Calculated properties

Task: estimate the DFT (r2SCAN) result for YAgSnTe3 [P21/m, #11].
Answer: hole effective mass (harmonic mean over directions) 0.415 m_0

Task: estimate the hybrid DFT (HSE06) result for AgZnPS4 [I-4].
Answer: hole effective mass (harmonic mean over directions) 0.804 m_0

Q: What does TASK give for a two-dimensional structure of Sb2SSe2 [R3m, #160] (3 layers)?
A: The hole effective mass (harmonic mean over directions) is 0.967 m_0.

Q: What does DFT (r2SCAN) give for ordered Pb4SnS4Te0.5Se0.5 [Amm2, #38]?
A: The hole effective mass (harmonic mean over directions) is 0.238 m_0.

Task: estimate the DFT (r2SCAN) result for ordered Mg0.5Hg0.5Te [I-42d, #122].
Answer: hole effective mass (harmonic mean over directions) 0.267 m_0

Q: What does GLLB-SC give for a two-dimensional structure of ordered WS1.5Te0.5 [C2/m, #12] (1 layer) (remark: doubtful)?
A: The hole effective mass (harmonic mean over directions) is 0.479 m_0.

Q: What does DFT (PBEsol) give for Ag2Cu4AsPS8 [Pm]?
A: The hole effective mass (harmonic mean over directions) is 0.669 m_0, the median optical excitation energy is 3.423 eV and the E_mix (ref. AgCu2PS4 and AgCu2AsS4, both Pmn21) is 2.009 meV per atom.

Task: estimate the DFT (PBEsol) result for KNa2YBr3Cl3 [P1, #1] (remark: doubtful).
Answer: hole effective mass (harmonic mean over directions) 5.608 m_0

Q: What does DFT (PBEsol) give for BeCd2Te3 [Cmc21, #36]?
A: The hole effective mass (harmonic mean over directions) is 0.270 m_0.

Q: What does r2SCAN+rVV10 give for a two-dimensional structure of SnZrO3 [R-3, #148] (3 layers)?
A: The hole effective mass (harmonic mean over directions) is 0.593 m_0.

Q: What does DFT (r2SCAN) give for HgZn2S2Se [P3m1, #156]?
A: The hole effective mass (harmonic mean over directions) is 0.287 m_0.

Task: estimate the TPSS result for Al6AsSb5 [C2].
Answer: hole effective mass (harmonic mean over directions) 0.228 m_0

Q: What does DFT (LDA) give for ordered In0.2Ga0.2Al0.6Sb [Cm, #8]?
A: The hole effective mass (harmonic mean over directions) is 0.105 m_0.

Q: What does r2SCAN+D3(BJ)-ATM give for copper(II) tantalate (CuTa2O6) [Imm2, #44] (remark: doubtful)?
A: The hole effective mass (harmonic mean over directions) is 3.091 m_0.

Task: estimate the DFT (r2SCAN) result for Tl4InBr5 [I4/m, #87].
Answer: hole effective mass (harmonic mean over directions) 0.510 m_0

Q: What does DFT (PBEsol) give for ordered Rb2Se0.5Te0.5 [R-3m, #166] (remark: doubtful)?
A: The hole effective mass (harmonic mean over directions) is 2.339 m_0.